- CoIrSi2 (#26): PET-OMat-S (machine-learned potential) volume 13 Å³ per atom
- CoIr (#187), (1+1) SL: DFT (PBEsol) (remark: not the ground state) volume 12 Å³ per atom
- AlAs3Ga2InSb (#160), (2+2) SL: SevenNet-0+D3(BJ) (machine-learned potential) formation energy -0.2 eV per atom
- AgCuNiSn (#6), (2+2) SL: MACE-MPA-0 (machine-learned potential) shear modulus (Hill average) 26.79 GPa, Young's modulus (Hill average) 73.74 GPa, highest zone-centre vibration of the computed cell 186.6 cm⁻¹
- nickel dibromide, ultrathin sheet, bilayer, parallel stacking, Br above subsurface Br: PBE+D3(BJ) electron affinity 5.2 eV
- CoCu3Pt2 (#156): DFT (PBEsol) formation energy 0.0 eV per atom
- Cu2MnS2Se2Sn (#113), (2+2) SL: DFT (PBE) volume 22 Å³ per atom
- molybdenum(IV) sulfide, ultrathin sheet, 180°-twisted bilayer with S in the hollow position: HSE06 hybrid DFT ionization energy 5.9 eV
- GaIn2Sb3 (#156): DFT (PBE) formation energy -0.1 eV per atom
- CsHfLaO6Zr (#8), (1+1) SL: r2SCAN meta-GGA (remark: doubtful) electron effective mass 0.72 electron masses
- SeTeW, ultrathin sheet, parallel bilayer, Te-on-Se stacking: HSE06@PBE (remark: doubtful) ionization energy 5.4 eV
- C2FeMnO6 (#155), (2+2) SL: DFT (PBEsol) (remark: not the ground state) elastic Debye temperature 503.8 K